DFT results

Task: estimate the MACE-MPA-0 (machine-learned potential) result for MoWB (space group P4/mbm).
Answer: volume 12.2 Å^3/atom

Q: What does MVS give for BAl3P4 (space group Amm2)?
A: The calculated Eg (direct) is 1.460 eV.

Q: What does revTPSS give for tetragonal BaZn2Bi2 (space group I4/mmm, #139) (uniaxial strain ε = +0.5% along [110])?
A: The average DOS within approximately ±0.2 eV of the Fermi level is 0.259 states/eV per atom.

Task: estimate the HSE12s result for tetragonal MgSc2Fe (space group P4/mmm, #123) (remark: without LO-TO splitting).
Answer: highest-frequency Γ mode without LO–TO splitting 295 1/cm

Q: What does GW (G0W0@PBEsol) give for rhombohedral Co4P4Se3S (space group R3, #146) (constrained to the Rh4P4Se3S lattice)?
A: The calculated bandgap is 1.24 eV.

Q: What does PBEsol give for Mn2NiSn3 (space group Cmmm) (remark: without LO-TO splitting)?
A: The highest-frequency Γ mode without LO–TO splitting is 270 1/cm.

Task: estimate the optB88-vdW result for NbCoNi (space group Cmcm).
Answer: average DOS within approximately ±0.2 eV of the Fermi level 0.791 states/eV per atom

Q: What does PET-OMAD-S (machine-learned potential) give for orthorhombic Hg2GeSiAs4 (space group Aem2, #39)?
A: The transverse elastic wave velocity in the polycrystal is 1.868 km/s and the elastic-constant Debye temperature TD is 214.2 K.

Task: estimate the HSE06 result for orthorhombic HfZrW2Si2 (space group Amm2, #38) (constrained to the HfTiW2Si2 lattice).
Answer: average DOS within approximately ±0.2 eV of the Fermi level 0.319 states/eV per atom

Q: What does LDA give for orthorhombic In3Se (space group Imm2, #44) (remark: doubtful: it relaxed to a cell whose proportions differ from the given one's by over 8%)?
A: The calculated bandgap is 0.00 eV.

Q: What does PBEsol give for tetragonal WMo4Al3 (space group I4/mcm, #140) (constrained to the WMo4Si3 lattice)?
A: The average DOS within approximately ±0.4 eV of the Fermi level is 0.529 states/eV per atom.

Q: What does MS-B86bl give for tetragonal Ag5Au2 (space group I4/mmm, #139) (+2% (100) biaxial strain) (remark: doubtful: the k-mesh, or the interpolation on it, may be too coarse)?
A: The average DOS within approximately ±0.2 eV of the Fermi level is 0.249 states/eV per atom.